Simulation summary

With rev-vdW-DF2//r2SCAN+rVV10, we obtain for tetrakis(dimethylamido)hafnium adsorbed on a full inhibitor layer of acetic acid (bound by AcOH + OH* → C2H3O2* + H2O; 3.4 per nm²) on amorphous SiO$_2$ surface with an OH density of 4.1 nm⁻² (simulation cell cross-section 1.45 nm²) (remark: not checked against measurements; one patch of a glass that a learned potential made; the slab has a lower form) a molecular adsorption energy (negative if bound) of -0.83 eV. Calculations on the reaction MoO2Cl2 → MoO2Cl* + Cl* at a full inhibitor layer of butylphosphonic acid (bound by BuPO3H2 + OH* → PC4H10O3* + H2O; 3.3 per nm²) on amorphous HfO$_2$ surface with an OH density of 6.7 nm⁻² (simulation cell cross-section 1.19 nm²) with r2SCAN+rVV10 (remark: not checked against measurements; an unconfirmed saddle; one patch of a glass that a learned potential made) yield a transition-state energy (relative to the separated reactants) of -0.10 eV, an activation barrier (from the adsorbed state) of 0.66 eV and a shift of the transition-state energy by the inhibitor (inhibited less uninhibited surface, each at its best site) of 1.64 eV. Calculations on a Zn atom (neighbours O at 1.85, 1.90 and 2.02 Å; H at 1.66 Å; nearest metal Zn at 2.81 Å; 1.62 Å from the defect) at an O vacancy holding one H (charge -1; as H on metal; the missing O was bonded to 1 In, 1 Ga and 2 Zn; nearest metals Zn at 1.6 Å, Zn at 1.9 Å, Ga at 2.2 Å, In at 2.6 Å and Ga at 3.0 Å) in a-InGaZnO$_4$ obtained at a quenching rate of 3 K ps⁻¹ with r2SCAN (remark: not checked against measurements; a learned potential made the glass; metals trap two of the electrons, and in HSE06 such forms are almost never as stable as charge +1; without the cell's charged background, about 0.2 eV higher per unit of positive charge; with the core hole its sign may differ) yield an initial-state Zn 1s binding-energy shift (relative to its element's mean in the defect-free film) of 0.76 eV and an initial-state Zn 1s binding-energy shift (relative to the same atom without the defect) of 0.63 eV. With r2SCAN on r2SCAN+rVV10 geometries, we obtain for a Cl atom (bonded to Zr; one of 2 alike) of intact adsorbed ZrCl4 on bare Si(100) in the p(2×2) buckled-dimer reconstruction (adsorption density 0.85 nm⁻²) (remark: partly dissociated, with a bond stretched by over 18%; at best metastable, as a reacted form is lower) a Bader charge of Cl (ground state) of -0.59 e, a Bader charge of Cl (with the core hole, counting its charge) of 0.06 e and an adsorbate's gain of Bader electrons with the core hole (which overstates the charge transfer) of 0.41.